r2SCAN+rVV10 run on IrNi3 (P4/mmm), (110) face, thickness t = 7.3 Å finished: total magnetic moment per atom = 0.8 μB per atom
mBEEF run on orthorhombic WB finished: mean density of states in a window of roughly ±0.4 eV centred on E_F = 0.371 states/eV per atom
SevenNet-l3i5 (machine-learned potential) run on SrMgInAl2 (Imm2), neutral O at an interstitial site (O_{i}), 25-atom host supercell, chemical potentials taken from the elemental phases finished: defect formation energy = -3.7 eV
LDA+U run on Li3VOF5 (P1) (remark: doubtful) finished: computed widest DOS gap near the Fermi level E_F = 2.336 eV
PET-OMAD-S (machine-learned potential) run on Cd3SSe2 (Cc) finished: volume per atom = 27 Å3/atom
BLYP run on Li2CdGeO4 (Pmn21), Bi substituting for Ge, 1 in 4 finished: computed widest DOS gap near the Fermi level E_F = 1.092 eV, computed E_gap (HOMO-LUMO) = 0.032 eV
LAK run on chalcopyrite CdSnP2 (I-42d) finished: volume per atom = 27 Å3/atom
HSE run on PdPtGe (P63mc), (10-10) face, thickness t = 3.5 Å (remark: doubtful: it includes the strain energy of another functional's geometry) finished: surface energy γ = 1.6 J m⁻²